First-principles data

Task: estimate the RPBE//r²SCAN+rVV10 result for the etch step (*N)SiF3 + HF(g) → *NH + SiF4(g) (HF breaking the last Si-N back bond; once the site has reacted with 2 HF; the site also has a dative bond) on β-Si$_{3}$N$_{4}$(0001) with a NH$_{2}$ coverage of 6.0 nm⁻² and a NH coverage of 6.0 nm⁻² (1.50 nm² cell) (remark: r2SCAN+rVV10 missed its lab check on barriers; a higher saddle may lie on the way; other bonds change too; the by-product is still bonded; the reference surface relaxed to a lower form; the saddle covers only a later part of the step; the saddle covers only part of the step).
Answer: reverse activation energy from the adsorbed products 1.58 eV

Q: What does r²SCAN+rVV10 give for a Ge dangling bond (backed by two Ge and one O) near the interface of GeO2 on Ge(001) (0.9 Å into the Ge from interface 1, total charge 0, reaction: Ge-H + NH3 → Ge-NH2 + H2) (remark: one path at one site in one model; the bonds that change differ from those named; an end point may not be fully relaxed; may include a change elsewhere in the stack; more than one step, with one saddle converged; not checked against measurements)?
A: The reverse reaction barrier is 1.93 eV.

Task: estimate the r²SCAN+rVV10 result for the etch step *Al + *NH + HCl(g) + H2O(g) → *Al-Cl + *NH-H + H2O(g) (HCl splitting its H-Cl bond over Al and NH, with H2O as the proton's relay) on AlN(10$\bar{1}$0) passivated with a single OH on every outermost Al and a single H on every outermost N (0.93 nm² cell) (remark: not checked against measurements; a higher saddle may lie on the way; a lower path may exist; the saddle covers only a later part of the step; the saddle covers only part of the step; the surface is metastable, as it has a lower form).
Answer: reverse activation energy relative to the adsorbed products 0.14 eV

Q: What does HSE06-D3(BJ)//r²SCAN+rVV10 with a ωB97M-V cluster correction give for the etch step (*Si)2(*SiH)Si• + SF4(g) → (*Si)2(*SiH)SiF + SF3(g) (the dangling bond taking F from SF4) on Si(100)-(2×1), with one H on each dimer atom (1.18 nm² cell) (remark: r2SCAN+rVV10 missed its lab check on barriers; its electronic state is in doubt; semilocal DFT tends to lower or remove radicals' barriers)?
A: The reverse activation energy relative to the adsorbed products is 1.91 eV.